First-principles data

| formula | space group | theory | shear modulus [GPa] | Young's modulus [GPa] | Poisson ratio | density [g/cm³] | hydrostatic bulk modulus [GPa] | universal anisotropy index |
|---|---|---|---|---|---|---|---|---|
| Ga3Ag4Mg | C2/m | r2SCAN meta-GGA | 20.4 | 56.4 | 0.38 | 7.99 | 80.2 | 1.6 |